| crystal | space group | system | theory | remark | result |
|---|---|---|---|---|---|
| SnS₂ (tin disulfide) | - | free-standing 2D crystal, uniaxial strain of +1.6% parallel to the shortest primitive vector | DFT-PBEsol | - | computed smallest direct gap 1.796 eV |
| Pb₃C₂Ge | P2₁, monoclinic | - | PET-MAD-S 1.6 (machine-learned potential) | without LO-TO splitting | top optical phonon 477 cm-1 |
| Ag₆AlBi | Pmm2, orthorhombic | - | PET-MAD-S 1.6 (machine-learned potential) | without LO-TO splitting | top optical phonon 201 cm-1 |
| Cu₃Al | P4/mmm, tetragonal | uniaxial strain ε = -1.5% along [001] | EAM (force field) | without LO-TO splitting | top optical phonon 311 cm-1 |
| TiMoSe₂Te₂ | P6̄m2, hexagonal | (0001)-plane biaxial strain: +0.8% | vdW-DF | - | density of states within about 0.2 eV of the Fermi level 0.417 states/eV per atom |
| Li2PbNAs | P4/mmm | -0.5% biaxial strain in the (001) plane | MACE-MPA-0 (machine-learned potential) | - | energy relative to the unstrained cell 0.403 meV/atom; mean in-plane stress, positive in tension -0.801 GPa |
| cubic barium chloride | Fm3̄m, cubic | - | AM05 | - | computed band gap 5.86 eV |
| Sr2ZrSnO6 | Pmm2 | - | MACE-MPA-0 (machine-learned potential) | - | lowest optical phonon at the zone centre (negative if imaginary) 10.30 cm⁻¹ |
| RuCu₃ | Pmmm, orthorhombic | - | MS2 | doubtful: it includes the strain energy of another functional's geometry | energy of formation 0.23 eV/atom |
| Co₃Pd₂Ni₃ | Pm, monoclinic | - | PBE+D2 | doubtful: it includes the strain energy of another functional's geometry | energy of formation 0.10 eV/atom |
| CuCd₄As₃ | P6̄m2, hexagonal | - | PBE+D3(BJ) | doubtful: it includes the strain energy of another functional's geometry | energy of formation 0.14 eV/atom |
| Ga₅As₄Sb | R3m, rhombohedral | (101̄0)-plane biaxial strain: -3% | MACE-MPA-0 (machine-learned potential) | - | volume 24.0 Å³/atom |
| TiSiO₄ (titanium orthosilicate) | F4̄3m, cubic | (001)-plane biaxial strain: +1.5% | DFT-PBE | - | lowest optical phonon at the zone centre (negative if imaginary) 51.55 cm⁻¹; mean electronic relative permittivity 2.608; long-wavelength refractive index (mean over directions) 1.615; birefringence (extraordinary less ordinary index) -0.023 |
| NbWMo | P3m1, trigonal | (0001)-plane biaxial strain: -3% | PET-OMat-S (machine-learned potential) | - | energy relative to the unstrained cell 29.24 meV/atom; mean in-plane stress, positive in tension -9.794 GPa |
| SrCd3F8 | Pm-3m | at 8 GPa | GW (G₀W₀@PBE) | - | computed smallest direct gap 6.543 eV |
| Au4In7Bi | Amm2 | +0.8% biaxial strain in the (100) plane | RPBE | - | density of states within about 0.4 eV of the Fermi level 0.368 states/eV per atom; mean in-plane stress, positive in tension 0.543 GPa |
| CuSbCl₂I₂ | P3m1, trigonal | - | PBE+D3+U | - | density of states within about 0.2 eV of the Fermi level 0.349 states/eV per atom |
| PtCu₃Sn₄ | P2/m, monoclinic | (010)-plane biaxial strain: -1% | PET-OMat-S (machine-learned potential) | - | volume 19.6 Å³/atom |
| Li6NBr3 | I4/m | - | DFT-PBE | - | lattice constant a 6.354 Å; lattice constant c 8.919 Å; density 2.724 g/cm³; mean distance to the nearest neighbour 2.148 Å; shortest distance from Li to its first shell of neighbours 1.904 Å; longest distance from Li to its first shell of neighbours 1.928 Å |
| SrHfO₃ (strontium hafnate) | P4/mbm, tetragonal | - | DFT-PBEsol | - | lowest optical phonon at the zone centre (negative if imaginary) 38.07 cm⁻¹ |
| B2 indium monotelluride | - | - | DFT-r2SCAN | - | mean Fermi velocity 7.747 10⁵ m/s |
| AgNbO₂S | Ima2, orthorhombic | - | SevenNet-l3i5 (machine-learned potential) | - | energy of formation -1.37 eV/atom |
| KFeTe2O6 | P63mc | - | PBE+U | - | energy of formation -1.69 eV/atom |
| TiBiFe2O6 | R3 | - | DFT-PBE | - | energy of formation -1.67 eV/atom |